{"formula": "polar orthorhombic hafnium oxide", "case": "neutral vacancy on the oxygen sublattice (V_O) (on the site with bonds of Hf 2.12, Hf 2.14, Hf 2.23, Hf 2.24 Å), neutral", "xc": "CCSD(T) embedded in RPA+", "remark": "this method missed its lab check", "formation energy referenced to half an isolated O₂ molecule [eV]": 6.88}